According to SevenNet-l3i5 (machine-learned potential), Zn substituting for Au (next to 6 Ag and 6 Au) in Au7Ag2 (P-31m) (1 in 21) has a substitution energy of -0.26 eV.